Simulation summary

Within HSE06@PBE, monoclinic GeN2OSi [Cm] is found to have a computed band gap of 5.15 eV.
trigonal GeSSeSn [P3m1] was studied in LDA, where its energy of formation equals -0.28 eV/atom.
Within r²SCAN, HfTiNb2Si4 [Pm] is found to have a density of 7.000 g/cm³, a mean distance to the nearest neighbour of 2.508 Å, a lattice constant a of 5.079 Å, a lattice constant b of 3.715 Å, a lattice constant c of 6.595 Å and a β of the conventional cell of 90.47 °.
tetragonal AlN2Ti [P-4m2] was studied in PBE, where its density of states within about 0.2 eV of the Fermi level equals 0.591 states/eV per atom, its mean Fermi velocity equals 2.941 10⁵ m/s, its Drude plasma energy (mean over directions) equals 3.724 eV, its Drude plasma energy (in the basal plane) equals 4.162 eV, its Drude plasma energy (along c) equals 2.638 eV and its resistivity times mean free path, ρλ (mean over directions) equals 12.13 10⁻¹⁶ Ω m².
Within PBEsol, tetragonal CoNiRu [I4mm] is found to have a resistivity times mean free path, ρλ (mean over directions) of 5.169 10⁻¹⁶ Ω m², a resistivity times mean free path, ρλ (in the basal plane) of 4.461 10⁻¹⁶ Ω m² and a resistivity times mean free path, ρλ (along c) of 7.573 10⁻¹⁶ Ω m².
Within PBE+D3(BJ), hexagonal ClLiNNb [P-6m2] ((0001)-plane biaxial strain: +2.4%) is found to have a strain normal to the (0001) plane of -0.503 %.
Within RPBE, RuNi3Sn4 [R3] is found to have a density of states within about 0.2 eV of the Fermi level of 0.525 states/eV per atom.
orthorhombic As4B3Ga [Pmm2] was studied in GFN1-xTB (tight binding), where its volume equals 15.4 Å³/atom.
Within PBEsol, monoclinic GeMn2MoO7 [Cm] is found to have a largest spin moment on one atom of 3.850 μB.
Within GFN1-xTB (tight binding), trigonal Mo4S7Se [P3m1] ((0001)-plane biaxial strain: -1.5%) (remark: doubtful: it relaxed to a cell whose proportions differ from the given one's by over 8%) is found to have a volume of 17.7 Å³/atom.
Within RPBE, Al2GaNP2 [P3m1] (at 1.5 GPa) is found to have a volume of 17.8 Å³/atom.
monoclinic Cl3Cs4P3 [Cm] was studied in LAK (remark: doubtful: it includes the strain energy of another functional's geometry), where its energy of formation equals -1.30 eV/atom.
cubic Fe3Si [Pm-3n] was studied in PBE, where its mean distance to the nearest neighbour equals 2.320 Å, its lattice constant a equals 4.508 Å and its mean distance from the Fe site to its 14 nearest neighbours equals 2.619 Å.
Within r²SCAN, tetragonal O4RuTi [P-421m] ((100)-plane biaxial strain: +0.5%) is found to have a density of states within about 0.4 eV of the Fermi level of 0.486 states/eV per atom, an energy relative to the unstrained cell of 0.316 meV/atom and a mean in-plane stress, positive in tension of 1.149 GPa.
monoclinic Ga7P4Sb3 [Cm] ((001)-plane biaxial strain: +0.75%) was studied in PBE, where its longest distance from Sb to its first shell of neighbours equals 2.699 Å and its strain normal to the (001) plane equals -0.498 %.
Within HSE06@PBE, tetragonal NbO8TaY2 [P-4m2] ((100)-plane biaxial strain: -1%) is found to have a computed band gap of 3.88 eV.